{"formula": "CsAuO2", "sg": "C2/m", "xc": "PBEsol+D3(BJ)", "remark": "doubtful: it relaxed to a cell whose proportions differ from the given one's by over 8%", "formation enthalpy [eV per atom]": -0.81}
{"formula": "CsZnAgSe2", "sg": "Cmme", "xc": "DFT (LDA)", "formation enthalpy [eV per atom]": -0.70}
{"formula": "La₃YO₆", "sg": "P3m1", "xc": "DFT-HSE06", "formation enthalpy [eV per atom]": -3.53}
{"formula": "InGaAl₄As₆", "sg": "P3m1", "xc": "PBEsol+D3(BJ)", "remark": "doubtful: it includes the strain energy of another functional's geometry", "formation enthalpy [eV per atom]": -0.31}
{"formula": "Pt2CuAl", "sg": "Pmmm", "xc": "DFT-PBEsol", "formation enthalpy [eV per atom]": -0.70}
{"formula": "Nb3MoS8", "sg": "R3m", "xc": "rev-vdW-DF2", "remark": "doubtful: it includes the strain energy of another functional's geometry", "formation enthalpy [eV per atom]": -1.18}
{"formula": "Mg₂CoZn₂Cu", "sg": "C2/m", "xc": "optB86b-vdW", "formation enthalpy [eV per atom]": -0.14}
{"formula": "Hf₂Nb₂CN₂", "sg": "Imm2", "xc": "DFT-PBEsol", "formation enthalpy [eV per atom]": -1.18}